Simulation summary

GGA-PBEsol predicts that Al substituting for Ni in K2PdNiH6 (P-3m1) (1 in 6) has an electronic DOS in a window of about ±0.4 eV centered on the Fermi energy of 0.149 states/eV per atom and a spin polarization P close to the Fermi level of -2.09 %. r²SCAN gives Cr1 N3 Ti1 Zr1(1 1 0) surface (I4mm, no. 107) (t_film = 6.5 Å) an E_vac − EF of 2.86 eV. GGA-PBEsol predicts that substitutional lithium on the silver site in Ag1 Cu2 Ga1 Sc4 (R-3m, no. 166) (substituted fraction x = 1/4) has an electronic DOS in a window of about ±0.4 eV centered on the Fermi energy of 0.874 states/eV per atom. LDA predicts that substitutional bromine on the tellurium site (4-fold site) in Sc3 Te4 (Pbam, no. 55) (substituted fraction x = 1/16) has an electronic DOS in a window of about ±0.4 eV centered on the Fermi energy of 0.508 states/eV per atom.